Calculated properties

Fe2Co2Sr5O11 (space group I4/mmm), (001) slab; learned potential, on a structure that it relaxed and DFT didn't; adsorption energy of H by a learned potential, on a structure that it relaxed and DFT didn't: -1.27 eV; adsorption energy of O by a learned potential, on a structure that it relaxed and DFT didn't: 2.72 eV; adsorption energy of OH by a learned potential, on a structure that it relaxed and DFT didn't: 1.3 eV; adsorption energy of OOH by a learned potential, on a structure that it relaxed and DFT didn't: 4.39 eV